Simulation summary

Compound	Symmetry	System	Method	Remark	Work function Φ [eV]
Mn2Fe3Pd3Ni2	#99	(110) surface, 5.7 Å film	HSE	not the ground state	4.30
Ti4TaRu	C2/m	(110) surface, 11.6 Å film	optB88-vdW	-	2.94
PdTe	-	(11-20) film, about 10 Å thick, with Pt for the outermost Pd	GGA-PBEsol	-	4.72
TaMo	C2/m	(100) surface, 7.9 Å film	LDA	-	3.72
VCr	#227	(111) surface, 6.6 Å film	MS-B86bl	-	4.11
TaPd2	I4/mmm	(001) surface, 12.5 Å film	r²SCAN	-	5.11
ScHfRhZn	#99	(110) surface, 9.1 Å film	optPBE-vdW	-	4.02
YHfNi2Al4	Amm2	(010) surface, 10.1 Å film	HSE	-	4.18
L12 ZrPt3	-	(111) surface, 6.9 Å film	vdW-DF-cx	-	4.86
Zr2MoAu	P4/mmm	(110) surface, 9.6 Å film	optB88-vdW	-	4.42
ordered Ga0.5Al0.5As0.5Sb0.5	#8	(010) surface, 8.0 Å film	MS1	-	4.59
CeOsSi3	#107	(100) surface, 6.2 Å film	GGA-PBEsol	-	4.25
Nb2WSi2	#127	(100) surface, 13.1 Å film	HSE12s	-	4.49
TaNb5Ru6	Immm	(010) surface, 10.3 Å film	r²SCAN	-	4.05
TaAs2	-	thin film exposing the (101) face, about 10 Å thick, with P for the outermost As	HSE	-	5.10
Ba2Ag2Sn	#15	(010) surface, 6.3 Å film	r²SCAN	-	2.43